Computed values

crystal & symmetry & case & method & remark & net moment [μB/atom] \\
\hline
Fe (iron) & Fm$\bar{3}$m & (001) slab, film 9.1 angstroms in thickness & GGA-PBE & doubtful & 1.55 \\
VO$_{2}$ (vanadium dioxide) & - & (001) film, approx. thickness 7 Å, Nb instead of the outermost V & GGA-PBE & - & 0.20 \\